Compound, Symmetry, Case, Functional, Result
Pt2Mo-type VNi₂, -, -, DFT (LDA), density of electronic states g(E) within roughly 0.2 eV on either side of the Fermi level 0.807 states/eV per atom; ⟨v_F⟩ 3.659 10⁵ m/s
PtTe, R-3m, "Sb substituting for Te, 7.14% Sb", PBE+D3(BJ), density of electronic states g(E) within roughly 0.4 eV on either side of the Fermi level 0.454 states/eV per atom
GeSnC2, R3m, "(11-20) surface, 5.1 Å film", DFT-PBE, E_vac − E_F 4.4 eV
ordered Mg₀.₅Zn₀.₅S₀.₅Se₀.₅(112̄0) surface, P3m1, 4.0 Å film, DFT-PBEsol, EA 3.3 eV
ordered Ga₀.₅Al₀.₅P, P4̄m2, -, SevenNet-l3i5 (machine-learned potential), G_VRH 40.49 GPa; aggregate Young's modulus Y (VRH) 104.0 GPa; single-crystal elastic constant C11 143.4 GPa; single-crystal elastic constant C12 34.49 GPa; single-crystal elastic constant C13 63.54 GPa; single-crystal elastic constant C33 114.8 GPa
Na₂MnN₂(112̄0) surface, P3̄m1, 7.4 Å film, DFT-PBEsol, E_vac − E_F 2.0 eV
Na₄SeSO₈, F222, -, HSE06@PBE, calculated largest energy gap near the Fermi level 5.944 eV; calculated HOMO-LUMO energy gap ΔE_HL 5.944 eV
tetragonal WSi₂(101) surface, I4/mmm, 14.9 Å film, MACE-MPA-0 (machine-learned potential), γ_surf 2.2 J/m2
ordered Hf₀.₇₅Zr₀.₂₅O₂, I4̄2m, -, DFT-PBEsol, "energy of mixing ΔE_mix (reference states: HfO₂ and ZrO₂, both in space group P42/nmc) 0.075 meV per atom"
AgHf₂N₃(112̄0) surface, R3̄m, 9.8 Å film, DFT-PBEsol, ionization potential 4.4 eV
IrO2, P42/mnm, "Ta substituting for Ir, 1 in 8", DFT (LDA), density of electronic states g(E) within roughly 0.4 eV on either side of the Fermi level 0.404 states/eV per atom
SnGe, Pmna, "(100) surface, 4.3 Å film, hydrogen-capped", DFT (LDA), ionization potential 5.0 eV